First-principles data

According to DFT (PBEsol), Mg₃BeN₂O (P4/mmm, #123) has a Hill shear modulus of 72.13 GPa, a modulus of elasticity (Hill average) of 182.7 GPa, an elastic stiffness constant C11 of 284.5 GPa, an elastic stiffness constant C12 of 26.43 GPa and an elastic stiffness constant C13 of 59.66 GPa.
According to MACE-MPA-0+D3(BJ) (machine-learned potential), PbH₃Br (Cmc2₁, #36) (remark: doubtful: it relaxed to a cell whose proportions differ from the given one's by over 8%) has a Hill shear modulus of 3.10 GPa, a modulus of elasticity (Hill average) of 7.58 GPa and a VRH Poisson's ratio of 0.224.
At the r2SCAN meta-GGA level, BaCaAsH (P6₃mc, #186) shows a Hill shear modulus of 16.30 GPa, a modulus of elasticity (Hill average) of 41.89 GPa, an elastic stiffness constant C11 of 62.06 GPa, an elastic stiffness constant C12 of 26.62 GPa and an elastic stiffness constant C13 of 26.03 GPa.
At the r2SCAN meta-GGA level, LiAg2VS3Se (Cm) shows a Hill shear modulus of 7.79 GPa, a modulus of elasticity (Hill average) of 20.51 GPa, a VRH Poisson's ratio of 0.316, a polycrystalline longitudinal elastic wave velocity vl of 2.901 km s⁻¹ and a vt (polycrystal) of 1.504 km s⁻¹.